DFT results

Crystal & Symmetry & System & Functional & Result \\
\hline
Al2GaP3 & P3m1 & -3.6% equibiaxial strain in (0001), other strain components zero & r²SCAN & average distance from each atom to its closest neighbor 2.304 Å; min. Al–1NN distance 2.303 Å; d_max from Al to its first coordination shell 2.334 Å \\
CuIr2Y2 & Immm & -4.5% strain along [010], no Poisson relaxation & r²SCAN & average distance from each atom to its closest neighbor 2.655 Å; min. Y–1NN distance 2.829 Å; d_max from Y to its first coordination shell 3.511 Å \\
Ba2Bi3 & Immm & +2% equibiaxial strain in (001), other strain components zero & r²SCAN & average distance from each atom to its closest neighbor 3.501 Å; min. Ba–1NN distance 3.714 Å; d_max from Ba to its first coordination shell 3.751 Å \\
GePb & P63mc & with the lattice vectors of SnGe & r²SCAN & average distance from each atom to its closest neighbor 2.648 Å; ⟨dNN⟩ (Pb site, 4-fold coordination) 2.653 Å \\